Computed values

We ran r2SCAN meta-GGA on the (010) surface of HfNiP (Pnma) (3.7 Å film) and found that its mean distance to the nearest neighbour is 2.348 Å, its distance between the film's outermost nuclei is 2.150 Å and its shortest distance between two atoms is 2.239 Å.
When the (11-20) facet of CsHgBiF6 (P312) (film thickness 12.5 Å) is calculated with r2SCAN meta-GGA, the mean distance to the nearest neighbour is 2.236 Å, the distance between the film's outermost nuclei is 10.77 Å and the shortest distance between two atoms is 1.993 Å.
When the (11-20) facet of ordered GeSe0.5Te0.5 (R3m) (film thickness 8.2 Å) is calculated with HSE06 hybrid DFT, the mean distance to the nearest neighbour is 2.629 Å, the distance between the film's outermost nuclei is 6.335 Å and the shortest distance between two atoms is 2.493 Å.
We ran DFT (PBEsol) on the (100) facet of BaSr4Ca8 (C2/m) (film thickness 18.9 Å) and found that its mean distance to the nearest neighbour is 3.860 Å, its distance between the film's outermost nuclei is 18.17 Å and its shortest distance between two atoms is 3.703 Å.
When a (10-11) slab of BaGa3 (approximately 7 Å thick, with Sn on the outermost Ga sites) is calculated with DFT (PBEsol), the mean distance to the nearest neighbour is 2.880 Å, the height between the outermost atoms is 6.410 Å and the distance from a replaced site to the nearest atom of the rest of the film is 2.819 Å.
We ran DFT (PBEsol) on a (111) slab of CmPd3 (approx. 7 Å thick, with Pb on the outermost Cm sites) and found that its mean distance to the nearest neighbour is 2.822 Å, its height between the outermost atoms is 4.687 Å and its distance from a replaced site to the nearest atom of the rest of the film is 2.877 Å.
We ran r2SCAN meta-GGA on the (001) surface of α-cristobalite GeO2 (P41212) (5.4 Å film) and found that its mean distance to the nearest neighbour is 1.697 Å, its distance between the film's outermost nuclei is 4.871 Å and its shortest distance between two atoms is 1.629 Å.
When the (101) facet of SrGaAlSe4 (P4/nbm) (film thickness 9.6 Å) is calculated with HSE06 hybrid DFT, the mean distance to the nearest neighbour is 2.450 Å, the distance between the film's outermost nuclei is 8.987 Å and the shortest distance between two atoms is 2.235 Å.
When the (110) surface of Fe3RhCo2 (P4/mmm) (4.0 Å film) is calculated with DFT (PBEsol), the mean distance to the nearest neighbour is 2.359 Å, the distance between the film's outermost nuclei is 2.029 Å and the shortest distance between two atoms is 2.327 Å.
When the (100) facet of WPt3 (Pmmn) (film thickness 9.1 Å) is calculated with r2SCAN meta-GGA, the mean distance to the nearest neighbour is 2.666 Å, the distance between the film's outermost nuclei is 6.891 Å and the shortest distance between two atoms is 2.607 Å.
When the (001) facet of CdHfF6 (Fm-3m) (film thickness 4.2 Å) is calculated with HSE06 hybrid DFT, the mean distance to the nearest neighbour is 2.030 Å, the distance between the film's outermost nuclei is 3.873 Å and the shortest distance between two atoms is 1.937 Å.
When the (110) facet of Zr3RhN (Cmcm) (film thickness 6.2 Å) is calculated with r2SCAN meta-GGA, the mean distance to the nearest neighbour is 2.267 Å, the distance between the film's outermost nuclei is 5.174 Å and the shortest distance between two atoms is 2.091 Å.
We ran DFT (PBEsol) on the (001) facet of Rh2Ga5 (C2/c) (film thickness 7.1 Å) and found that its mean distance to the nearest neighbour is 2.489 Å, its distance between the film's outermost nuclei is 5.919 Å and its shortest distance between two atoms is 2.472 Å.
We ran DFT (PBEsol) on a (10-10) slab of Zr8NO2 (around 12 Å in thickness, indices relative to the ordered structure's axes, outermost O exchanged for Se) and found that its mean distance to the nearest neighbour is 2.237 Å, its height between the outermost atoms is 11.60 Å and its distance from a replaced site to the nearest atom of the rest of the film is 2.699 Å.
We ran HSE06 hybrid DFT on the (11-20) surface of CoAs2O6 (P-31m) (7.2 Å film) (remark: not the ground state) and found that its mean distance to the nearest neighbour is 1.784 Å, its distance between the film's outermost nuclei is 6.747 Å and its shortest distance between two atoms is 1.683 Å.
When a (0001) slab of Mg6Ir2Rh (around 8 Å in thickness, indices relative to the ordered structure's axes, outermost Mg exchanged for Ag) is calculated with DFT (PBEsol), the mean distance to the nearest neighbour is 2.626 Å, the height between the outermost atoms is 6.783 Å and the distance from a replaced site to the nearest atom of the rest of the film is 2.619 Å.
When the (110) surface of IrGaGe2 (Cmcm) (3.6 Å film) is calculated with r2SCAN meta-GGA, the mean distance to the nearest neighbour is 2.457 Å, the distance between the film's outermost nuclei is 3.417 Å and the shortest distance between two atoms is 2.446 Å.
We ran r2SCAN meta-GGA on the (100) surface of Y2Pd2In (P4/mbm) (7.7 Å film) and found that its mean distance to the nearest neighbour is 2.861 Å, its distance between the film's outermost nuclei is 6.088 Å and its shortest distance between two atoms is 2.798 Å.
We ran HSE06 hybrid DFT on the (11-20) facet of RbNbCl6 (R-3) (film thickness 14.1 Å) and found that its mean distance to the nearest neighbour is 2.487 Å, its distance between the film's outermost nuclei is 13.52 Å and its shortest distance between two atoms is 2.323 Å.
We ran HSE06 hybrid DFT on the (100) facet of ordered AgBS0.5Se1.5 (C2) (film thickness 13.5 Å) and found that its mean distance to the nearest neighbour is 2.108 Å, its distance between the film's outermost nuclei is 13.69 Å and its shortest distance between two atoms is 1.877 Å.
When the (001) facet of Sr2Pd (Pnma) (film thickness 9.6 Å) is calculated with r2SCAN meta-GGA, the mean distance to the nearest neighbour is 3.112 Å, the distance between the film's outermost nuclei is 9.145 Å and the shortest distance between two atoms is 3.111 Å.
We ran r2SCAN meta-GGA on the (100) facet of Mg2LaInSi (I4mm) (film thickness 8.8 Å) and found that its mean distance to the nearest neighbour is 2.791 Å, its distance between the film's outermost nuclei is 7.035 Å and its shortest distance between two atoms is 2.589 Å.
When the (101) facet of CrNi4 (I4/m) (film thickness 8.7 Å) is calculated with r2SCAN meta-GGA, the mean distance to the nearest neighbour is 2.374 Å, the distance between the film's outermost nuclei is 7.986 Å and the shortest distance between two atoms is 2.354 Å.
We ran r2SCAN+rVV10 on a two-dimensional (2D) nanosheet of Tl5InS4 (C2/m) (layer count 2) and found that its mean distance to the nearest neighbour is 2.774 Å, its height between the outermost atoms is 15.07 Å and its mean spacing of the layers is 8.562 Å.